melt-quenched amorphous HfO2, Co-on-Hf substitution, mean across sites by hybrid DFT (HSE06) (remark: this method missed its lab check; a learned potential made the glass) → vertical level above valence band (charge -1 to -2) 3.26 eV, vertical level below conduction band (charge -1 to -2) 2.35 eV